Compound & Space group & Case & Theory & Remark & Result \\
\hline
polar Pca2₁ phase of HfO2 with 6.25 cat.% Lu and compensating vacancies on 1.56% of O sites & - & (001)-oriented film at -2% epitaxial strain, biaxial, one Hf30Lu2O63 special quasirandom structure, uniform switching in which polar layers become spacers and vice versa & PBEsol & not checked against measurements & ferroelectric switching energy barrier 65.7 meV per formula unit; energy offset of the reversed-polarization state from the starting state, without dopant migration 19.6 meV per formula unit; P_s along c (ΔP/2) 55.4 μC/cm² \\
wurtzite-structure AlN with 6.25% cation-site occupancy by silicon and 2.08% charge-compensating metal-site vacancies & - & (0001)-oriented film at +1% epitaxial strain, biaxial, one Al44Si3N48 special quasirandom structure, uniform switching through the hexagonal layered (h-BN-type) phase & LDA & not checked against measurements & ferroelectric switching energy barrier 305.6 meV per formula unit; energy offset of the reversed-polarization state from the starting state, without dopant migration -0.3 meV per formula unit; P_s along c (ΔP/2) 132.6 μC/cm² \\
AlN & - & complex formed by Mg on the Al site and Y on the Al site, charge 0, spin 1/2, about Cs symmetry, nucleus: Y with 5 N at 2.14 to 2.81 Å, part of the defect, 2.17 Å from the atom with the most spin & r2SCAN on HSE06 geometries & the isotropic part lacks core polarization & ⁸⁹Y isotropic hyperfine coupling constant -13.9 MHz; axial component b of the ⁸⁹Y hyperfine tensor (where A∥ = a + 2b) -12.9 MHz \\
ScF3(100) at its sixfold site & - & ligand transfer F* + HCl → Cl* + HF, which hands Cl to a top Sc atom (originally bonded to 6 F), 1.62 nm² cell & r2SCAN+rVV10 & this method missed its lab check on barriers; a barrierless path may exist; a higher saddle may lie on the way; a lower path may exist & E_a from the adsorbed state 0.04 eV; transition-state energy relative to the separated reactants -0.35 eV; transition-state energy relative to the adsorbed products 0.76 eV \\
am-In2O3 & - & O atom (bonded to 3 In at 2.11 to 2.13 Å), defect-free, melt-quenched sample 6 & r2SCAN with semicore states & such values missed their lab check; a learned potential made the glass & ¹⁷O C_Q 4.49 MHz \\
decomposition of surface-bound HCOOH to surface-bound CHOH and oxygen adatom on Pt(111) & - & - & rev-vdW-DF2 & - & TS O···C distance (bond cleavage) 2.21 Å; imaginary frequency of the transition state (magnitude, rigid slab) 247 cm⁻¹; Q_ads^TS (Bader, net) -0.37 e; E_ZPE(TS) − E_ZPE(IS) -0.04 eV \\
Al2La & Fd-3m & randomly placed La atoms on Al sites, 5.9 per 100 lattice sites, or 9% of the Al sites & r2SCAN on PBEsol geometries & from only two cells & approximate La share of the projected DOS at the Fermi level 83 %; approximate Al share of the projected DOS at the Fermi level 17 % \\
Al/Ru-terminated RuAl(110) with adsorbed C2H5 & - & - & rev-vdW-DF2 & - & net atoms-in-molecules (AIM) charge of the adsorbate -0.36 e; ΔWF on adsorption, 1.01 nm² per adsorbate -0.62 eV; highest adsorbate normal-mode frequency (harmonic approximation) 3035 cm⁻¹ \\
Pt(MeCp)Me3 adsorbed on bare β-Si3N4(0001) & - & intact molecule, surface coverage 0.67 nm^-2 & ωB97M-V//r2SCAN+rVV10 & not checked against measurements; partly dissociated, with a bond stretched by over 18%; the surface is metastable, as it has a lower form; at best metastable, as a reacted form is lower in r2SCAN+rVV10 & binding energy to the surface (negative if bound) -2.45 eV \\
CH3O on Ru(10-15) + 1.2 chd/nm² precoverage & - & 1.69 nm² cell, chd: 1,3-cyclohexadiene & optB88-vdW//rev-vdW-DF2 & the same calculation in rev-vdW-DF2 missed its lab check on clean surfaces & energy of formation from CH4(g), H2O(g) and H2(g) -0.01 eV \\
reaction WOCl4(g) + 3 HCOOH(g) → W(s) + 3 CO2(g) + 4 HCl(g) + H2O(g) & - & - & CCSD(T) with measured sublimation enthalpies & - & reaction enthalpy at 298 K 0.18 eV \\
bare Si(111), with adatoms and rest atoms (2×2) & - & C atom (in CH3; bonded to 3 H, and to Si of the surface; one of 2 alike) of reacted InMe3 (split into CH3In (on Si) and 2 × CH3 (on Si)), coverage 0.65 per nm² & HSE06 ΔSCF on r2SCAN+rVV10 geometries & not checked against measurements; the real surface's full reconstruction is left out; other products may be lower & C 1s XPS chemical shift vs. gas-phase In(CH3)3 (C bonded to 3 H and In) -0.76 eV \\
the gas-phase ligand exchange W(CH3)6 + GeH4 → WH(CH3)5 + GeH3CH3 & - & - & PW6B95-D3(BJ)//ωB97X-D3(BJ) & not checked against measurements & activation enthalpy at 298 K relative to the separated reactants on the singlet surface 75.3 kJ/mol \\
silanol-terminated SiO2(101) in the α-cristobalite structure, α_OH = 4.9 OH/nm² (single silanols only) & - & reaction O-H* + CoCp(CO)2 → O-Co(CO)2* + CpH (first ligand exchange), A = 1.63 nm² per surface cell & r2SCAN+rVV10 & - & ZPE(TS) − ZPE(adsorbed state) -0.08 eV; ZPE(TS) − ZPE(separated reactants) -0.08 eV; ZPE correction to the adsorption energy of the unreacted adsorbed state 0.01 eV; zero-point vibrational energy (ZPVE) correction to the reaction energy between separated reactants and separated products -0.10 eV \\
baddeleyite (ZrO2) & - & complex formed by Cl on the O site and Nb on the Zr site, charge -1, spin 1/2, on the O site with 3 Zr at a mean 2.09 Å, about C1 symmetry, nucleus: Cl with 1 Nb at 2.39 Å, 2 Zr at 2.45 to 2.61 Å and 3 O at 2.64 to 2.72 Å, part of the defect, 2.39 Å from the atom with the most spin & HSE06 & the isotropic part lacks core polarization; in a test radical the isotropic part was over 25% off the all-electron value & smallest-magnitude principal component of A(³⁵Cl) -0.39 MHz; chlorine-35 hyperfine interaction principal value of second-largest magnitude 0.80 MHz; ³⁵Cl principal hyperfine coupling constant of largest magnitude -2.95 MHz \\
inward diffusion of N at the Al-terminated NiAl(100) surface & - & the most weakly bound atom of an adsorbed layer of 10.6 N atoms/nm² (7 per cell), with the others left on the surface, from its most stable site up to 2.15 Å deep to that 2.15 to 4.3 Å deep & RPBE on rescaled rev-vdW-DF2 geometries & not checked against measurements; metastable, as a structure with another adatom moved lies lower; not the effective barrier, as the route passes a lower minimum that would trap the atom & saddle-point energy relative to the initial site, ZPE not included 2.90 eV \\
rearranged form of bare monoclinic HfO2(001), then modified (added HCl: 5.7 per nm²) & - & recoil ejection of HfCl2 from the surface, HfCl2 kicked as a unit along the outward surface normal, shared ligands included, bound by 5 Hf-O and 1 Cl-Hf bonds, Hf 2.20 Å below the topmost atom, 1.06 nm² supercell, T = 0 K & HSE06 on r2SCAN geometries & not checked against measurements; may be of another electronic state than r2SCAN's & energy cost of removing a neutral HfCl2 group with both fragment and surface held rigid 17.42 eV \\
amorphous In-Zn-O with In:Zn = 1:1 & - & O atom (bonded to 3 In and 1 Zn; 3.49 Å from the defect) at interstitial H (charge -1; as a hydroxyl; nearest metals In at 2.5 Å, In at 2.5 Å, In at 2.7 Å, Zn at 2.8 Å and In at 2.9 Å) & r2SCAN & not checked against measurements; a learned potential made the glass; it may ionize in a larger cell; metals trap two of the electrons, and in HSE06 such forms are almost never as stable as charge +1; without the cell's charged background, about 0.2 eV higher per unit of positive charge; with the core hole its sign may differ & initial-state O 1s core-level shift (CLS) from the mean O binding energy in the defect-free film -0.07 eV; O 1s binding energy shift in the initial-state approximation, relative to the same atom without the defect -0.15 eV \\
alpha-Al2O3 & R-3c & Ca on Al's site next to Si on Al's site, charge +2, spin 1, about C1 symmetry & HSE06 & - & total net spin on aluminum atoms -0.03 electrons; total net spin on calcium atoms 0.03 electrons; total net spin on oxygen atoms 2.00 electrons; total net spin on silicon atoms 0.00 electrons \\
Ir & #225 & cleavage fracture on a (111) plane decorated with Ca_Ir substitutional defects, 1 Ca per 4 primitive in-plane unit cells (planar density 3.91 × 10¹⁴ cm⁻²), electrically neutral cell, cleaved between layers initially 2.22 Å apart, Ca on the relaxed fracture surface & r2SCAN & - & partial charge on calcium from Bader analysis 1.39 e; minimum Ca-Ir distance 2.955 Å; vertical position of Ca with respect to the outermost host atom (positive outward) 1.16 Å \\
amorphous In-Ga-Zn oxide (In:Ga:Zn = 3:2:1) & - & Ga atom (bonded to 5 O; 3.54 Å from the defect) at an O vacancy (charge 0; the missing O was bonded to 1 In and 2 Ga; nearest metals Ga at 1.5 Å, In at 1.9 Å, Ga at 2.2 Å, Ga at 3.4 Å and Ga at 3.5 Å) & r2SCAN & not checked against measurements; a learned potential made the glass; with the core hole its sign may differ & initial-state Ga 1s core-level shift (CLS) from the mean Ga binding energy in the defect-free film -0.20 eV; Ga 1s binding energy shift in the initial-state approximation, relative to the same atom without the defect -0.09 eV \\
reactant complex of the gas-phase reaction Mo(MeCp)(CO)(NO) + SiF(OH)(OSiH3)2 → MoH(OSiF(OSiH3)2)(MeCp)(CO)(NO) & - & singlet; second reactant: a molecular model of a silanol beside a fluoride; surface modeled: silica & r2SCAN-D4//ωB97X-D3(BJ) & not checked against measurements & relative enthalpy ΔH at 298 K (isolated reactants taken as zero) -169.3 kJ/mol \\
adsorbate-free cubic-phase TaN(100) with structural distortion & - & surface Ta atom (bonded to 5 N, and to N of the adsorbate; 0.5 Å below the adsorbate-free surface's top heavy atom; one of 3 alike) beside intact adsorbed benzotriazole, adsorbate coverage of 0.65 per nm² & r2SCAN on r2SCAN+rVV10 geometries & the thin slab distorts; the surface is metastable, as it has a lower form & Bader charge on Ta in the ground state 1.97 e; q_Bader(Ta) with the core hole (hole charge included) 1.49 e; CLS_max − CLS_min for Ta 4f7/2 over like atoms (initial state) 0.28 eV \\
gas-phase dissociative electron attachment e⁻ + SiCpMe3 → SiCpMe2 + CH3⁻ & - & - & CCSD(T)//ωB97X-D3(BJ) & not checked against measurements & thermodynamic threshold (T = 0 K) 3.87 eV \\